Computed values

1. LaBiOTe2 (P4/nmm): r²SCAN+rVV10 field gradient Vzz (La) 13.3 ×10²¹ V/m², field gradient's asymmetry (La) 0.00, quadrupole coupling size (La) 66.4 MHz, highest NQR line (La) 14.2 MHz, field gradient Vzz (Bi) -21.7 ×10²¹ V/m², field gradient's asymmetry (Bi) 0.00
2. MnSnGeO6 (P42nm): r²SCAN+U field gradient Vzz (Mn) -1.01 ×10²¹ V/m², field gradient's asymmetry (Mn) 0.39, quadrupole coupling size (Mn) 8.04 MHz, highest NQR line (Mn) 2.34 MHz, field gradient Vzz (Sn) -5.03 ×10²¹ V/m², field gradient's asymmetry (Sn) 0.94